PBEsol+DMFT gives MnFe2PtNi4 (P4/mmm) a calculated energy gap of 0.00 eV.
mBEEF gives Sc5Sb4Te (#71) a mean density of states in a window of roughly ±0.2 eV centred on EF of 0.250 states/eV per atom.
r2SCAN+rVV10 gives ScGeSbTe4 (#160) a density ρ of 5.887 g/cc, a mean nearest-neighbour (NN) spacing of 2.900 Å, an a-axis lattice constant of 4.179 Å, a c-axis length of 41.95 Å and an avg. 1NN shell distance (Te site) of 2.982 Å.
DFT (PBEsol) gives Pt2Si3 (#194) a mean density of states in a window of roughly ±0.2 eV centred on EF of 0.290 states/eV per atom.